First-principles data

WC predicts that monoclinic Ga<sub>6</sub>AsSb<sub>5</sub> (Cm) (+1% (001) biaxial strain) has a ΔE vs. the undeformed cell of 1.939 meV per atom and an average in-plane normal stress (+ tensile, − compressive) of 1.081 GPa.